With r2SCAN, we obtain for Fe14Si4Te5 (space group Cmmm) a formation energy of 0.1 eV/atom.
Calculations on Ba3Ca4H12BrCl (space group P-6) with r2SCAN yield a formation energy of -0.9 eV/atom.
With r2SCAN, we obtain for Zr3Tl2C2 (space group R-3m) a formation energy of -0.7 eV/atom.
Calculations on Ni2PtN (space group Cmcm) with PBEsol yield a formation energy of 0.2 eV/atom.